Formula; System; Theory; Remark; log10 uptake-rate ratio, Ru(0001) over ZrO2, at 150 °C (lower bound); log10 uptake-rate ratio, Ru(0001) over ZrO2, at 250 °C (lower bound); log10 uptake-rate ratio, Ru(0001) over ZrO2, at 350 °C (lower bound); Upper limit of the log10 uptake-rate ratio Ru(0001)/ZrO2 at 150 °C; Upper limit of the log10 uptake-rate ratio Ru(0001)/ZrO2 at 250 °C; Upper limit of the log10 uptake-rate ratio Ru(0001)/ZrO2 at 350 °C
Ru(0001) (bare) versus the hydroxylated monoclinic ZrO2(-111) surface (4.5 bridging OH groups per nm²); initial uptake of (1-ethyl-1,4-cyclohexadiene)(ethylbenzene)ruthenium with no inhibitor, precursor pressure of 10 Pa; transition-state theory on optB88-vdW//r2SCAN+rVV10 (no better than guessing on published processes); "r2SCAN+rVV10 missed its lab check on sticking probabilities; first steps on ideal surfaces, not a film's selectivity; the limits are for a further step that takes 1 s or no time; this approach missed its lab check on selectivity; uptake on Ru(0001) may be too high; uptake on ZrO2 may be too low"; 7.6; 7.3; 7.1; 12.4; 13.8; 14.1